Calculated properties

HSE06 gives a film, in (001) orientation, of AlCu3Ag2 (≈13-Å-thick layer with the outermost Ag substituted by Pt, indices in the ordered crystal's lattice basis) a calculated bandgap energy of 0.00 eV.